First-principles data

compound  case  functional  remark  thermodynamic energy threshold E_thr at 0 K [eV]
O⁻ production by DEA to gas-phase IrOCl with IrCl as the neutral fragment  -  ωB97M-V//ωB97X-D3(BJ)  not checked against measurements; unsure, as CCSD(T) disagrees  3.46
gas-phase dissociative ionization e⁻ + SiCl3(dmae) → SiCl2(dmae)⁺ + Cl + 2 e⁻  dmae: 2-dimethylaminoethoxo  PBE0-D3(BJ)//ωB97X-D3(BJ)  not checked against measurements  9.28